[transition-state theory on r²SCAN+rVV10] α-cristobalite SiO2(101) with 4.9 ≡Si-OH per nm² (one OH per surface Si bearing it), etch step (*NH)(*O)2SiF + HF(g) + NH3(g) → (*O)2SiF2···*NH2 + NH3(g) (HF adding across the Si-N back bond, with NH3 as the proton's relay; NH in place of one of the site's O neighbours), 1.63 nm² cell (remark: this method missed its lab check on barriers; a higher saddle may lie on the way; the products lie above the transition state; the saddle covers only a later part of the step): log10 of the rate coefficient in s⁻¹ for crossing the activation barrier from the adsorbed state, 25 °C = 4.4, log10 of the rate coefficient in s⁻¹ for crossing the activation barrier from the adsorbed state, 250 °C = 7.9, log10 of the rate coefficient in s⁻¹ for crossing the activation barrier from the adsorbed state, 600 °C = 9.8